HfTaRu2 (Fm-3m) | r2SCAN | density of states within about 0.4 eV of the Fermi energy 0.888 states/eV per atom
trigonal Ta$_2$Hf$_3$S$_5$Se$_5$ (P3m1, no. 156), neutral Cu$_{\mathrm{i}}$ defect, periodic cell with 45 atoms | HISS | density of states within about 0.4 eV of the Fermi energy 0.300 states/eV per atom